DFT results

(100) HfF4, reaction Hf(N2H4)2* + 4 F* → Hf vacancy + HfF4(N2H4)2(g) at a top Hf atom (originally bonded to 6 F), 1.52 nm² surface cell / RPBE//r²SCAN+rVV10 (remark: not checked against measurements) / etch product desorption energy: 0.59 eV
fluorinated monoclinic ZrO2(-111), with 18.0 F per nm², reaction Zr* + 4 F* → Zr vacancy + ZrF4(g) at a top Zr atom (originally bonded to 6 F; already out on the surface, 6.4 Å from its lattice site), in a rebuilt form of the surface, 1.33 nm² cell / r²SCAN+rVV10 (remark: not checked against measurements; the surface has many rebuilt forms, and lower ones may exist; the surface is metastable, as it has a lower form) / etch product desorption energy: 2.53 eV
GaF3(01-12) with one added GaF3 unit, reaction Ga(OCH3)2* + F* → GaF(OCH3)2(g) at the added Ga atom (originally bonded to 6 F), 2.01 nm² cell / rev-vdW-DF2//r²SCAN+rVV10 (remark: not checked against measurements) / etch product desorption energy: 3.21 eV
β-ZrF4(100) with one extra ZrF4 unit, reaction Zr(NH2)3* + F* → ZrF(NH2)3(g) at the added Zr atom (originally bonded to 6 F), 1.54 nm² surface cell / rev-vdW-DF2//r²SCAN+rVV10 (remark: not checked against measurements; a state may be metastable) / etch product desorption energy: 2.84 eV